At the HSE06 on r2SCAN geometries level, an In atom (neighbours O at 2.09, 2.11, 2.12, 2.13 and 2.15 Å; nearest metal Ga at 2.93 Å; 2.5 Å from the defect) at an O vacancy (charge +1; the missing O was bonded to 1 In, 1 Ga and 2 Zn; nearest metals Ga at 1.9 Å, Zn at 2.0 Å, In at 2.5 Å, Zn at 2.6 Å and Zn at 3.3 Å) in InGaZnO$_4$ in the amorphous state (remark: not checked against measurements; a learned potential made the glass; it may ionize in a larger cell; this method's Ga and In couplings were 30 to 70% too small in two measured radicals; the isotropic part lacks core polarization; this form is never the stable one in HSE06) shows an A$_{iso}$(¹¹⁵In) of 216 MHz, a principal value of A(¹¹⁵In) with the smallest magnitude of 209 MHz, a middle eigenvalue of the In-115 hyperfine matrix (ordered by magnitude) of 209 MHz and a principal hyperfine parameter A$_{ii}$ of ¹¹⁵In (largest in magnitude) of 231 MHz.